First-principles data

## InGaSb$_2$O$_8$ (P$\bar{1}$)
DFT-HSE06 results
calculated E$_{gap}$: 2.94 eV

## SnGe$_3$Se$_3$Te (Pm)
MS1 results
calculated E$_{gap}$: 0.58 eV

## Sr$_2$Ca$_2$Mg$_2$AsP$_3$ (Cm)
HISS results
calculated E$_{gap}$: 2.07 eV

## Na$_5$LiCl$_3$Br$_3$ (P1)
BEEF-vdW results
calculated E$_{gap}$: 4.36 eV